{"compound": "I41/amd TiO₂ (anatase) as a freestanding (101) slab 6 cation layers thick", "system": "(2×1) surface supercell, unpassivated, 2 Gd_Ti + 1 V_O per 39 Å², dopants in the central layers", "method": "one-shot HSE06 on r2SCAN+rVV10 orbitals and geometries", "remark": "not checked against measurements; one-shot gaps come out too wide in this compound; the k-mesh can miss a band edge; 4f levels left out", "EA (higher-vacuum-level surface) [eV]": 4.09, "E_vac − E_CBM on the side where the vacuum level is lower [eV]": 3.83, "theoretical band gap (counting any surface states) [eV]": 4.31}
{"compound": "a free-standing (0001) film of 7 cation layers cut from α (corundum, R-3c) Al2O3", "system": "indexed on a 4.8 × 4.8 × 13.0 Å cell, 2×2 cell, bare, doped with 1 La for Al per 78 Å² cell, dopants in the outermost cation layer", "method": "r2SCAN+rVV10", "remark": "not checked against measurements; the lowest empty level may be a vacuum state; the k-mesh can miss a band edge", "χ (dopant-side surface) [eV]": 0.59, "χ (surface far from the dopants) [eV]": 2.03, "theoretical band gap (counting any surface states) [eV]": 4.41}
{"compound": "I41/amd TiO₂ (anatase) as a freestanding (101) slab 6 cation layers thick", "system": "(2×1) surface supercell, unpassivated, 2 Ga_Ti + 1 V_O per 39 Å², dopants in the central layers", "method": "one-shot HSE06 on r2SCAN+rVV10 orbitals and geometries", "remark": "not checked against measurements; one-shot gaps come out too wide in this compound; the k-mesh can miss a band edge", "EA (higher-vacuum-level surface) [eV]": 4.08, "E_vac − E_CBM on the side where the vacuum level is lower [eV]": 4.02, "theoretical band gap (counting any surface states) [eV]": 4.36}
{"compound": "a free-standing (101) film of 6 cation layers cut from anatase (I41/amd) TiO2", "system": "2×1 cell, bare, doped with 1 Be for Ti and 1 O vacancy per 39 Å² cell, dopants in the second cation layer", "method": "one-shot HSE06 on r2SCAN+rVV10 orbitals and geometries", "remark": "not checked against measurements; one-shot gaps come out too wide in this compound; the k-mesh can miss a band edge", "χ (dopant-side surface) [eV]": 4.77, "χ (surface far from the dopants) [eV]": 4.20, "theoretical band gap (counting any surface states) [eV]": 3.88}
{"compound": "isolated slab with 8 metal-atom layers built from bulk ferroelectric Pca21 ZrO₂ in the (011) orientation", "system": "c as the polar axis, O exchanged for F on the negative surface and F⁻ adsorbed on the positive surface, 1 of each per 1×2 cell of area 76 Å²", "method": "one-shot HSE06 on r2SCAN+rVV10 orbitals and geometries", "remark": "not checked against measurements; it may have no barrier to the lower form; only metastable; the k-mesh can miss a band edge", "EA (bulk band edge, positive polar face) [eV]": 2.41}
{"compound": "a free-standing (110) film of 4 cation layers cut from rutile (P42/mnm) SnO2", "system": "2×1 cell, with 2 × (O added as a peroxide) on each face per 43 Å² cell", "method": "r2SCAN+rVV10", "remark": "not checked against measurements; the k-mesh can miss a band edge", "bulk-referenced electron affinity (average of the two surfaces) [eV]": 6.76}
{"compound": "isolated slab with 8 metal-atom layers built from bulk ferroelectric Pca21 HfO₂ in the (101) orientation", "system": "polar c axis, -1.5% in-plane biaxial strain, unpassivated", "method": "one-shot HSE06 on r2SCAN+rVV10 orbitals and geometries", "remark": "not checked against measurements; it may have no barrier to the lower form; only metastable; the k-mesh can miss a band edge", "EA (bulk band edge, positive polar face) [eV]": -0.05, "E_ea relative to the bulk conduction-band edge (negatively polarised face) [eV]": 2.82}
{"compound": "a free-standing (011) film of 8 cation layers cut from monoclinic (P21/c) Hf0.5Zr0.5O2", "system": "Hf and Zr in alternate planes, with 3 × (O replaced by 2 F) on each face per 38 Å² cell", "method": "one-shot HSE06 on r2SCAN+rVV10 orbitals and geometries", "remark": "not checked against measurements; the k-mesh can miss a band edge", "bulk-referenced electron affinity (average of the two surfaces) [eV]": 5.03}
{"compound": "free-standing rutile (P42/mnm) TiO₂(110) slab with 6 cation layers", "system": "2×1 cell, bare, 1 Mg on Ti sites and 1 O vacancy per 38 Å² cell, dopants in the outermost cation layer", "method": "one-shot HSE06 on r2SCAN+rVV10 orbitals and geometries", "remark": "not checked against measurements; one-shot gaps come out too wide in this compound; the k-mesh can miss a band edge", "χ (dopant-side surface) [eV]": 3.83, "χ (surface far from the dopants) [eV]": 4.41, "theoretical band gap (counting any surface states) [eV]": 3.82}
{"compound": "I41/amd TiO₂ (anatase) as a freestanding (101) slab 6 cation layers thick", "system": "unpassivated slab, 2×1 in-plane supercell, 1 Ca in place of Ti and 1 missing O per 39 Å², dopants in the second cation plane", "method": "one-shot HSE06 on r2SCAN+rVV10 orbitals and geometries", "remark": "not checked against measurements; one-shot gaps come out too wide in this compound; the k-mesh can miss a band edge", "χ (dopant-side surface) [eV]": 4.15, "χ (surface far from the dopants) [eV]": 4.20, "theoretical band gap (counting any surface states) [eV]": 4.20}
{"compound": "free-standing rutile (P42/mnm) GeO₂(101) slab with 6 cation layers", "system": "2×1 lateral supercell (A = 46 Å²), top and bottom surfaces each carrying 2 HF", "method": "r2SCAN+rVV10", "remark": "not checked against measurements; sensitive to the arrangement of H; the k-mesh can miss a band edge", "bulk-referenced electron affinity (average of the two surfaces) [eV]": 5.68}
{"compound": "free-standing rutile (P42/mnm) TiO₂(110) slab with 6 cation layers", "system": "2×1, bare, 1 La for Ti and 1 interstitial H per cell (38 Å²), dopants in the topmost cation layer", "method": "one-shot HSE06 on r2SCAN+rVV10 orbitals and geometries", "remark": "not checked against measurements; one-shot gaps come out too wide in this compound; the k-mesh can miss a band edge", "χ (dopant-side surface) [eV]": 1.70, "χ (surface far from the dopants) [eV]": 4.40, "theoretical band gap (counting any surface states) [eV]": 3.94}
{"compound": "(001)-cut slab of θ-Al₂O₃ (C2/m) with 5 cationic layers and vacuum on both sides", "system": "11.8 x 2.9 x 5.6 Å reference cell for hkl, uncovered surfaces", "method": "r2SCAN+rVV10", "remark": "not checked against measurements; the k-mesh can miss a band edge", "EA (bulk band edge, higher-vacuum-level surface) [eV]": 4.57}
{"compound": "I41/amd TiO₂ (anatase) as a freestanding (101) slab 6 cation layers thick", "system": "(2×1) surface supercell, unpassivated, 2 Al_Ti + 1 V_O per 39 Å², dopants in the central layers", "method": "one-shot HSE06 on r2SCAN+rVV10 orbitals and geometries", "remark": "not checked against measurements; one-shot gaps come out too wide in this compound; the k-mesh can miss a band edge", "EA (higher-vacuum-level surface) [eV]": 4.25, "E_vac − E_CBM on the side where the vacuum level is lower [eV]": 4.09, "theoretical band gap (counting any surface states) [eV]": 4.25}
{"compound": "free-standing rutile (P42/mnm) TiO₂(110) slab with 6 cation layers", "system": "2×1 cell, bare, doped with 1 N for O and 1 F for O per 38 Å² cell, dopants in the outermost cation layer", "method": "one-shot HSE06 on r2SCAN+rVV10 orbitals and geometries", "remark": "not checked against measurements; one-shot gaps come out too wide in this compound; the k-mesh can miss a band edge", "χ (dopant-side surface) [eV]": 4.08, "χ (surface far from the dopants) [eV]": 4.38, "theoretical band gap (counting any surface states) [eV]": 3.47}